Calculated properties

* Rh5ZnS8 [F-43m]: DFT (r2SCAN) ΔHf -0.61 eV per atom
* ZnPt3Pd6 [P21/m]: DFT (r2SCAN) ΔHf -0.16 eV per atom